Computed values

Compound; Space group; experiment; Method; Result
La2MgTiO6; C2/m; -; r2SCAN; "field gradient Vzz (La) -11.9 ×10²¹ V/m²; field gradient's asymmetry (La) 0.67; quadrupole coupling size (La) 59.1 MHz; highest NQR line (La) 12.1 MHz; field gradient Vzz (Mg) -0.37 ×10²¹ V/m²; field gradient's asymmetry (Mg) 0.55"
RbNa6Hg4; P-6m2; -; r2SCAN; "mean Bader charge (Rb) 0.66 e; mean Bader charge (Na) 0.73 e; mean Bader charge (Hg) -1.26 e"
Al2O3; P21/c; Al2O3 (α, R-3c): band gap = 8.7 eV (single crystal); r2SCAN; theoretical band gap 5.33 eV
AgCdCr4Se8; F-43m; -; r2SCAN; "log moment slope with log volume 0.56; hydrostatic bulk modulus 71.8 GPa"